Fe2Ni2PdPt2 (C2/m) | DFT (r2SCAN) | local magnetic moment on Fe 3.24 Bohr magnetons | local magnetic moment on Ni 0.85 Bohr magnetons | local magnetic moment on Pd 0.29 Bohr magnetons | local magnetic moment on Pt 0.39 Bohr magnetons
Fe3GaRh4 (P4/mmm) | DFT (r2SCAN) | local magnetic moment on Rh 0.85 Bohr magnetons | local magnetic moment on Ga -0.03 Bohr magnetons